Task: estimate the DFT-PBEsol result for orthorhombic zirconium bismuth selenide (ZrBiSe) (Immm, orthorhombic).
Answer: Debye temperature (elastic) 182.3 K

Q: What does DFT-HSE06 give for GaBNP (P3m1) (at 2 GPa)?
A: The calculated smallest direct gap is 1.493 eV.

Q: What does SevenNet-l3i5 (machine-learned potential) give for tetragonal intermetallic Pd₂Ni (I4/mmm, tetragonal) (+2% uniaxial strain along [001]) (remark: doubtful: it relaxed to a cell whose proportions differ from the given one's by over 8%)?
A: The lowest zone-center optical phonon frequency (negative if imaginary) is 121.5 cm-1.

Q: What does MS1 give for InB3N4 (Cm)?
A: The electron band mass is 0.38 m₀.

Q: What does DFT-PBEsol give for LiCa4Al3N6 (Im-3m)?
A: The mean density of states in a window of roughly ±0.4 eV centred on E_F is 0.176 states/eV per atom, the G_H is 36.83 GPa, the modulus of elasticity (Hill average) is 93.63 GPa, the C11 is 124.1 GPa, the C12 is 40.19 GPa and the C44 is 33.75 GPa.

Q: What does DFT-PBEsol give for monoclinic thallium lead iodide (Tl₂PbI₄) (C2/m, monoclinic)?
A: The B_0 is 12 GPa.

Q: What does evGW0@PBEsol give for monoclinic calcium niobium oxide (Ca₂Nb₂O₇) (C2/m, monoclinic)?
A: The calculated band-gap energy is 6.8 eV.
Experimentally, Ca2Nb2O7 (phase not stated) has a band gap of 4.3 eV (powder).

Q: What does CHGNet 0.3.0 (machine-learned potential) give for hexagonal intermetallic Ti₃Co₂Ir₃ (P-62m, hexagonal) (-3.6% uniaxial strain along [0001]) (remark: without LO-TO splitting)?
A: The highest phonon wavenumber at q = 0 (without LO–TO splitting) is 254 cm-1.